First-principles data

low-density non-crystalline InGaZnO4 (mass density 5.24 g/cm³), Zn atom (bonded to 4 O; 3.61 Å from the defect) at an O vacancy holding two H (charge +2; as one H on metal and a hydroxyl; the missing O was bonded to 2 Ga and 1 Zn; nearest metals Ga at 1.8 Å, Zn at 2.0 Å, Ga at 2.7 Å, Zn at 3.1 Å and Zn at 3.6 Å) by r2SCAN meta-GGA (remark: such values missed their lab check; a learned potential made the glass) → C_Q(⁶⁷Zn) 16.4 MHz, quadrupolar asymmetry 0.75